Computed values

- gaseous SnMe3(NMe2), name: (dimethylamido)trimethyltin: PBE0-D3(BJ)//ωB97X-D3(BJ) (remark: not checked against measurements; the ion is at best metastable) adiabatic electron affinity -0.42 eV, anion vertical detachment energy 0.95 eV